Simulation summary

Formula	Method	Remark	Formation energy w.r.t. Ir(s) + H2O(g) + H2(g) [eV]
Ir(100) with adsorbed IrO	r2SCAN+rVV10//rev-vdW-DF2	the same calculation in rev-vdW-DF2 missed its lab check	0.29